DFT results

Task: estimate the PBEsol on HSE06 geometries result for the (Cu_i–Y_Hf) defect complex in m-hafnium oxide (charge +1, spin 1/2, about C1 symmetry, nucleus: Cu with 4 O at 1.90 to 1.92 Å and 2 Hf at 2.55 Å, part of the defect and with the most spin) (remark: transition-metal guests' couplings missed their lab check; much of the isotropic part may be the PAW potential's error; the orbital term is left out, and may be large).
Answer: isotropic ⁶³Cu HFCC -239 MHz